Simulation summary

formula; space group; case; theory; remark; result
ordered HgS0.5Te0.5; I-42d; Br_S defect, 1 in every 8 substituted; DFT-LDA; doubtful: it includes the strain energy of another functional's geometry; substitution energy -0.08 eV
Ga3Al2N2As3; R3m; -; PET-OMAD-S (machine-learned potential); -; bulk modulus 91 GPa
Ga3Al2BAs6; P3m1; neutral Ga-on-As antisite (site 5 of 6), 48-atom cell, from the pure elements; DFT (r2SCAN); doubtful; defect formation energy 1.88 eV
CaNi5Al7; C2; -; hybrid DFT (HSE06); -; density of states within about 0.4 eV of the Fermi level 0.328 states/eV per atom